{"formula": "Rb₂IF₅", "sg": "P-1", "xc": "HSE06 hybrid DFT", "theoretical lowest direct bandgap [eV]": 4.77, "theoretical band gap including spin-orbit coupling [eV]": 4.69, "theoretical minimum vertical band gap in the presence of SOC [eV]": 4.73}
{"formula": "cesium strontium neptunium oxide (Cs₃Sr₂NpO₆)", "sg": "C2/m", "xc": "r2SCAN meta-GGA", "CBM effective mass [m₀]": 13.00}
{"formula": "V6CoGe", "sg": "Pm-3", "xc": "r2SCAN meta-GGA", "bulk modulus [GPa]": 197}
{"formula": "ScCl", "sg": "R-3m", "xc": "r2SCAN+rVV10", "ε′(633 nm)": 6.6, "imaginary part of the dielectric constant at a wavelength of 633 nm": 7.9}